Formula & Case & Theory & Highest occupied orbital eigenvalue ε$_{H}$ at 0.7 Å [eV] & Highest occupied orbital eigenvalue ε$_{H}$ at 0.8 Å [eV] & Highest occupied orbital eigenvalue ε$_{H}$ at 0.9 Å [eV] & Highest occupied orbital eigenvalue ε$_{H}$ at 1 Å [eV] & Highest occupied orbital eigenvalue ε$_{H}$ at 1.1 Å [eV] & Highest occupied orbital eigenvalue ε$_{H}$ at 1.2 Å [eV] \\
\hline
isolated system of one neutral nickel atom and one neutral palladium atom & lowest electronic state identified & scalar-relativistic r²SCAN & -4.71 & -4.78 & -4.70 & -4.46 & -4.26 & -3.94 \\